r2SCAN predicts that interstitial H in amorphous Ga2O3 (180-atom sample no. 3, Fermi level at the conduction band minimum, against ½H2) (remark: a learned potential made the glass; not checked against measurements) has a formation energy of the most favorable site in the +1 charge state of -0.41 eV and an energy of formation at the most favourable site (charge -1, only the hydride included at -1) of 0.59 eV. transition-state theory on rev-vdW-DF2//r2SCAN+rVV10 gives the reaction Ta(NMe2)5 → C10H29N5Ta* + H* (by C-H scission, with the H going to the surface's N; Ta(NMe2)5 = pentakis(dimethylamido)tantalum) on pristine (100) surface of TiN (1.16 nm² surface unit cell, gas-phase pressure of 10 Pa) (remark: this method missed its lab check on sticking probabilities; crowded by its periodic images; with estimated vibrations) a log10 of the first-order rate constant for reaction of the adsorbed species, in s⁻¹, at 250 °C of 5.9. transition-state theory on optB88-vdW//r2SCAN+rVV10 gives (dimethylamino)trimethylsilane adsorbed on aminated monoclinic HfO2(001), with 3.8 bridging NH2 and 3.8 bridging OH per nm² (1.06 nm² cell) (remark: not checked against measurements; the slab has a lower form) an Arrhenius E$_{des}$ for intact molecular desorption at 250 °C of 0.70 eV, a log10(k$_{des}$/s⁻¹) for molecular desorption at 150 °C of 9.0, a log10(k$_{des}$/s⁻¹) for molecular desorption at 250 °C of 10.6, a log10(k$_{des}$/s⁻¹) for molecular desorption at 350 °C of 11.7 and a log10(k$_{des}$/s⁻¹) for molecular desorption at 450 °C of 12.5. LAK on r2SCAN geometries predicts that a Zn atom (neighbours O at 1.96, 1.98, 2.02 and 2.03 Å; nearest metal Zn at 2.67 Å; 3.21 Å from the defect) at interstitial H (charge +1; as a hydroxyl; nearest metals Zn at 2.5 Å, Zn at 2.5 Å, Zn at 2.6 Å, Zn at 2.6 Å and Zn at 2.6 Å) in amorphous In-Zn mixed oxide with a molar In-to-Zn ratio of 1:3 (remark: such values missed their lab check; a learned potential made the glass; includes a lasting rearrangement of the glass) has a QCC C_Q for Zn-67 of -10.3 MHz and an EFG tensor asymmetry of 0.68. RPBE//rev-vdW-DF2 predicts that the reaction Ni(iPr-dad)2(g) + 3 AlH3(N(CH3)3)(g) → NiAl3(s) + 4 CH3CH(CH3)NCH2(g) + 3 N(CH3)3(g) + 5/2 H2(g) (iPr-dad: 1,4-diisopropyl-1,4-diazabutadiene) (remark: this method missed its lab check, putting depositions too far uphill) has a ΔE$_{elec}$ of reaction of -2.73 eV, a Gibbs reaction energy at 200 °C, all gases at 1 bar each of -6.77 eV, a Gibbs reaction energy at 300 °C, all gases at 1 bar each of -7.60 eV and a Gibbs reaction energy at 400 °C, all gases at 1 bar each of -8.42 eV. harmonic transition-state theory on RPBE//rev-vdW-DF2 gives SiI$_{2}$* → SiI* + I* on C49 TiSi$_{2}$(021) (Si-terminated, a < c < b setting) (remark: an adsorbate has partly split; the saddle has no imaginary mode on a rigid slab) a log10 of the forward rate coefficient in s⁻¹ at 200 °C of 12.1, a log10 of the forward rate coefficient in s⁻¹ at 300 °C of 12.1 and a log10 of the forward rate coefficient in s⁻¹ at 400 °C of 12.1. ωB97X-D3(BJ) gives the transition state of the gas-phase ligand exchange SnCl4 + SiH3N(CH3)2 → Sn(N(CH3)2)Cl3 + SiH3Cl (on the singlet potential energy surface) an absolute frequency of the imaginary mode of 161 cm-1 and a q$_{Hirshfeld}$ (first reactant fragment) of -0.10 e. r2SCAN+rVV10//rev-vdW-DF2 predicts that MoCl4 adsorbed on Mo(110) precovered with 6.2 O per nm² (1.12 nm² cell) (remark: the same calculation in rev-vdW-DF2 missed its lab check on clean surfaces; the layer rearranges into a higher form than its reference, and a lower one may exist; it may split as it lands) has an adsorption energy E$_{ads}$ (negative = bound) of -4.80 eV. scalar-relativistic CCSD(T) gives an isolated pair of neutral Rh and Hf atoms (lowest electronic state found, head-on collision, by centre-of-mass energy) (remark: not checked against measurements; lacks spin-orbit coupling, which matters here; less sure, as one determinant describes the pair poorly) a minimum internuclear distance at a collision energy of 100 eV of 1.146 angstrom. r2SCAN+rVV10 predicts that a C atom (bonded to 3 H and Ga; one of 2 alike) of gaseous chlorodimethylgallium (GaMe2Cl) (isolated molecule) has an internuclear distance of the carbon-hydrogen bond of 1.09 angstrom and an internuclear distance of the carbon-gallium bond of 1.94 angstrom. r2SCAN+rVV10 gives TiCl$_{4}$ on clean Ru(10-10) (molecularly adsorbed at 1.09 per nm²) a sum of the net atomic Bader charges over the adsorbate of -0.66 e and a ΔΦ of 0.20 eV. r2SCAN gives a Si atom (bonded to 2 O at 1.68 to 1.70 Å, 1 Si at 2.39 Å and 2 W at 2.52 to 2.74 Å; 2.0 Å into the amorphous SiO2 from the electrode's outer plane) in a stack of amorphous SiO$_{2}$ capacitor with W(110) electrodes and 1.8 excess O atoms per nm² (remark: one small model of the interface; the stack has a lower, rebuilt form) a Bader atomic charge Q$_{B}$(Si) in the electronic ground state of 1.68 e and a screening charge (electrons gained) on the core-hole atom in bands within roughly 1 eV of E$_{F}$ of 0.05. r2SCAN with half a core hole predicts that an O atom (neighbours In at 2.07 Å (which has 5 O), In at 2.10 Å (6 O), In at 2.13 Å (6 O); 2.88 Å from the defect) at an O vacancy (charge 0; the missing O was bonded to 3 In; nearest metals In at 1.9 Å, In at 2.0 Å, In at 2.3 Å, In at 3.5 Å and In at 3.8 Å) in amorphous In-Ga-Zn oxide (In:Ga:Zn = 10:1:1) (1 eV broadening, energy scale calibrated to ZnO's measured peak) (remark: such values missed their lab check; a learned potential made the glass; it may ionize in a larger cell) has an O K-edge onset energy (σ = 0.25 Mb) of 530.51 eV, an E$_{centroid}$ (O K-edge XAS, 528–548 eV) of 538.12 eV, an oxygen K-edge absorption peak energy (1st of 2 peaks) of 534.0 eV and an energy of the 2nd of 2 peaks in the O K-edge XANES of 539.4 eV. PBEsol gives InMo$_{6}$Se$_{8}$ Chevrel phase (cell and coordinates from the r²SCAN meta-GGA) a ρλ along the a axis at constant λ of 42.9 ×10⁻¹⁶ Ω m², a resistivity–mean free path product for transport along c, constant-λ approximation of 41.4 ×10⁻¹⁶ Ω m² and a ρ·λ (constant-MFP model, with ρ taken as 3/Tr σ) of 42.4 ×10⁻¹⁶ Ω m². r2SCAN+rVV10 predicts that dichlorobis(cyclopentadienyl)hafnium adsorbed on a full inhibitor layer of acetylacetone (enol) (bound by Hacac → C5H7O2* + ½ H2; 2.7 per nm²), less one molecule per cell, on Cu(111) (clean surface) (1.48 nm² surface unit cell) (remark: not checked against measurements; the inhibitors move aside, over an unknown barrier) has a molecular ΔE$_{ads}$ (negative for binding) of -1.03 eV. r2SCAN molecular dynamics gives the recoil ejection of Cl from the surface of (100)-oriented Si (2×1 reconstruction, starting termination of one H per dimer atom, subsequent HCl uptake of 0.8 nm⁻²) (topmost Cl, bonded to 1 surface Si atom, initial velocity along the outward normal, 1.18 nm² supercell, T = 0 K) (remark: not checked against measurements) an outward E$_{kin}$ of Cl after escape (estimate for 5.014 eV recoil) of 0.13 eV and an outward E$_{kin}$ of Cl after escape (estimate for 6.09 eV recoil) of 1.44 eV. r2SCAN predicts that an H atom (neighbours Zn at 1.81 Å (which has 4 O), Zn at 1.97 Å (4 O), Ga at 2.03 Å (5 O); nearest O at 2.54 and 2.55 Å) at interstitial H (charge -1; as H on metal; nearest metals Zn at 1.8 Å, Zn at 2.0 Å, Ga at 2.0 Å, Ga at 2.8 Å and Zn at 3.1 Å) in amorphous InGaZnO$_{4}$ quenched at 3 K/ps (remark: such values missed their lab check, which had only other elements; a learned potential made the glass; usually not the lowest form at this charge) has an electric quadrupole coupling constant C_Q of the ²H nucleus of 0.030 MHz and an EFG tensor asymmetry of 0.59. DD-RSH-CAM gives a Mn-for-Ge substitution (Mn$_{Ge}$) in zinc-blende GeSi (remark: less sure for a partly filled d or f shell; this method missed its lab check) a (−1/0) thermodynamic transition level above the valence band edge of 0.44 eV and a (−1/0) thermodynamic transition level below the conduction band edge of 0.57 eV. scalar-relativistic r2SCAN gives a free pair of neutral nitrogen and technetium atoms (lowest electronic state found, unrestricted calculation) a twice the total spin projection (2S_z) at 0.15 Å of 2, a twice the total spin projection (2S_z) at 0.2 Å of 0.00, a twice the total spin projection (2S_z) at 0.25 Å of 0.00, a twice the total spin projection (2S_z) at 0.3 Å of 0.00, a twice the total spin projection (2S_z) at 0.35 Å of 0.00 and a twice the total spin projection (2S_z) at 0.4 Å of 0.00. r2SCAN+rVV10 gives the reaction Si-N + H2 → Si-H + H-N of one molecule with one Si-N bond in a-SiCN:H with 39 at.% H (modeled as Si$_{36}$N$_{22}$C$_{28}$H$_{54}$) (at one 1.77 Å bond picked as typical, with the attacked Si bonded to 1 N and 3 C, and the leaving N to 3 Si at angles of 113° and 119° to the bond, with the molecule beside it, before it reacts) (remark: the glass is a bond-switching model) a Bader charge on the attacked Si atom of 2.87 e, a Bader charge on the leaving N atom of -2.33 e, a partial charge (Bader) on the attacking H of the molecule of -0.01 e and a Bader charge on the transferred H atom of 0.00 e. HSE06 + transition-state theory with a kT/h prefactor predicts that Si dangling bond with two Si and one O back bonds near the Si(001)/Al$_{2}$O$_{3}$ interface (0.6 Å into the Si from interface 2, the lower (001) face of Si against Al2O3, total charge +1, reaction: Si-H → bare Si + H in a nearby bond) (remark: one path at one site in one model; this method missed its lab check) has a base-10 logarithm of the reverse rate constant (s⁻¹) including zero-point energy at 125 °C of 6.1 and a base-10 logarithm of the reverse rate constant (s⁻¹) including zero-point energy at 400 °C of 9.1. RPBE//r2SCAN+rVV10 predicts that the reaction Hf(acac)2* + F* + Hacac(g) → Hf(acac)3* + HF(g) at a top Hf atom (originally bonded to already come out onto the surface, 6.3 Å from its site, and has 6 F) on fluorinated m-HfO$_{2}$(-111), F areal density 18.3 × 10¹⁴ cm⁻² (restructured surface, 1.31 nm² supercell) (remark: not checked against measurements; crowded by its periodic images; the surface has many rebuilt forms, and lower ones may exist; the surface is metastable, as it has a lower form) has a reaction energy ΔE for taking up the ligand of 0.99 eV. r2SCAN-D4//ωB97X-D3(BJ) predicts that the ZrF$_{4}$ + CO dissociation channel of the isolated ZrF$_{4}$(CO) molecule (remark: not checked against measurements) has a bond dissociation energy at 0 K of 0.29 eV. LAK on r2SCAN geometries predicts that an O atom (bonded to 3 In and 1 Zn; 3.80 Å from the defect) at interstitial H (charge -1; as a hydroxyl; nearest metals Zn at 2.5 Å, In at 2.5 Å, In at 2.5 Å, In at 2.7 Å and Zn at 2.9 Å) in amorphous phase of In-Ga-Zn-O with 4:2:3 cation stoichiometry (remark: such values missed their lab check; a learned potential made the glass; it may ionize in a larger cell; metals trap two of the electrons, and in HSE06 such forms are almost never as stable as charge +1) has a ¹⁷O quadrupole coupling C_Q (eQV_zz/h) of 2.43 MHz.